Calculated properties

Within r2SCAN+U+rVV10, Sc2NiSbO6 (P63/m, #176) is found to have a mass per unit volume of 5.16 g/cm³ and an energy above the lowest-energy combination of other phases of 231 meV per atom. Within r2SCAN+rVV10, In2Se2S (Cc, #9) is found to have a mass per unit volume of 4.95 g/cm³, an energy above the lowest-energy combination of other phases of 34 meV per atom and a cohesive energy (E_coh) of 3.43 eV per atom. Li11Nb12O36 (P1) was studied in DFT-r2SCAN, where its mass per unit volume equals 4.60 g/cm³, its energy above the lowest-energy combination of other phases equals 29 meV per atom and its cohesive energy (E_coh) equals 6.09 eV per atom. Y2La4Ca6O15 (C2/m, #12) was studied in DFT-r2SCAN, where its mass per unit volume equals 4.86 g/cm³ and its cohesive energy (E_coh) equals 6.37 eV per atom. Within r2SCAN+rVV10, TiCu3P2 (Pmn21) is found to have a mass per unit volume of 6.31 g/cm³, a cohesive energy (E_coh) of 4.50 eV per atom and a density of states at the Fermi energy of 0.478 per eV per atom. Within DFT-r2SCAN, Mn3MoC (P-4m2, #115) is found to have a mass per unit volume of 7.62 g/cm³, a cohesive energy (E_coh) of 4.42 eV per atom and a density of states at the Fermi energy of 0.442 per eV per atom. CaBiO5P (P-1, #2) was studied in r2SCAN+rVV10, where its mass per unit volume equals 5.48 g/cm³, its energy above the lowest-energy combination of other phases equals -6 meV per atom and its cohesive energy (E_coh) equals 5.39 eV per atom. Within r2SCAN+U, WInO4 (Cmmm, #65) is found to have a mass per unit volume of 8.29 g/cm³ and an energy above the lowest-energy combination of other phases of -34 meV per atom. NbCu5O4 (P4/n, #85) was studied in DFT-r2SCAN, where its mass per unit volume equals 6.10 g/cm³, its energy above the lowest-energy combination of other phases equals 306 meV per atom, its cohesive energy (E_coh) equals 4.66 eV per atom and its density of states at the Fermi energy equals 0.06 per eV per atom. VTi2Mg3N6 (C2/m, #12) was studied in DFT-r2SCAN, where its mass per unit volume equals 4.37 g/cm³, its energy above the lowest-energy combination of other phases equals 28 meV per atom, its cohesive energy (E_coh) equals 5.41 eV per atom and its density of states at the Fermi energy equals 0.08 per eV per atom. Within DFT-r2SCAN, TaZrN3 (Cmcm, #63) is found to have a mass per unit volume of 9.34 g/cm³, a cohesive energy (E_coh) of 7.12 eV per atom and a density of states at the Fermi energy of 0.036 per eV per atom. Cu2Ca2Si (C2/c, #15) was studied in DFT-r2SCAN, where its mass per unit volume equals 4.01 g/cm³, its energy above the lowest-energy combination of other phases equals 27 meV per atom, its cohesive energy (E_coh) equals 3.65 eV per atom and its density of states at the Fermi energy equals 0.25 per eV per atom. Within r2SCAN+rVV10, FeZnBi2Te5 (P2/m, #10) is found to have a mass per unit volume of 6.78 g/cm³, an energy above the lowest-energy combination of other phases of 59 meV per atom and a cohesive energy (E_coh) of 2.92 eV per atom. CoLaSrSbO6 (Pc, #7) was studied in r2SCAN+U, where its mass per unit volume equals 6.50 g/cm³. Within r2SCAN+rVV10, Fr2SbH (Cmcm, #63) is found to have a mass per unit volume of 5.89 g/cm³ and an energy above the lowest-energy combination of other phases of -34 meV per atom. Within r2SCAN+U, Tm2CeO4 (I4/mmm, #139) is found to have a mass per unit volume of 9.23 g/cm³, an energy above the lowest-energy combination of other phases of 211 meV per atom and a density of states at the Fermi energy of 0.16 per eV per atom. tetragonal InTlSe2 was studied in r2SCAN+rVV10, where its mass per unit volume equals 7.11 g/cm³, its energy above the lowest-energy combination of other phases equals -41 meV per atom and its cohesive energy (E_coh) equals 3.27 eV per atom. When it is measured, the density is 7.18 g/cm³ (tetragonal, single crystal, 293 K). Ir2NiO5 (Cm, #8) was studied in r2SCAN+U, where its mass per unit volume equals 10.52 g/cm³, its energy above the lowest-energy combination of other phases equals 46 meV per atom and its density of states at the Fermi energy equals 0.36 per eV per atom. Within r2SCAN+rVV10, HgMg4O5 (P63/mmc, #194) is found to have a mass per unit volume of 5.91 g/cm³, an energy above the lowest-energy combination of other phases of 22 meV per atom and a cohesive energy (E_coh) of 4.71 eV per atom. ZnSb (P63/mmc, #194) was studied in r2SCAN+rVV10, where its mass per unit volume equals 7.05 g/cm³, its cohesive energy (E_coh) equals 2.14 eV per atom and its density of states at the Fermi energy equals 0.367 per eV per atom. As measured, ZnSb (Pbca) has a density of 6.33 g/cm³ (300 K). Within r2SCAN+rVV10, TiLaSbS6 (P21/m, #11) is found to have a mass per unit volume of 3.86 g/cm³, an energy above the lowest-energy combination of other phases of 127 meV per atom and a cohesive energy (E_coh) of 4.58 eV per atom. Within r2SCAN+rVV10, AuCrSnTe5 (P21/m) is found to have a mass per unit volume of 7.03 g/cm³, an energy above the lowest-energy combination of other phases of 41 meV per atom, a cohesive energy (E_coh) of 3.16 eV per atom and a density of states at the Fermi energy of 0.19 per eV per atom. Within DFT-r2SCAN, Fe2P2O7Cl2 (P-3, #147) is found to have a mass per unit volume of 2.05 g/cm³, an energy above the lowest-energy combination of other phases of 29 meV per atom and a cohesive energy (E_coh) of 4.87 eV per atom. ZrZn2O4 (Pca21, #29) was studied in DFT-r2SCAN, where its mass per unit volume equals 5.91 g/cm³, its energy above the lowest-energy combination of other phases equals 34 meV per atom and its cohesive energy (E_coh) equals 5.36 eV per atom.